DFT results

## ordered ReS0.5Se1.5 (space group P-1)
r2SCAN+D3(BJ)-ATM+SOC results
calculated band gap: 1.18 eV

## CuPtF6 (space group P-1), Sb substituting for Cu (site 1 of 2), 1 in 6
DFT (PBEsol) results
net spin moment of the cell: 4 μB
largest spin moment on one atom: 0.591 μB